DFT results

ScGaN2 (space group R-3m) by PBEsol → energy per atom referenced to the Fd-3m atomic arrangement -6.141 meV atom⁻¹
LiZn (space group P4/mmm) by MACE-MPA-0 (machine-learned potential) → energy per atom referenced to the Fd-3m atomic arrangement 63.51 meV atom⁻¹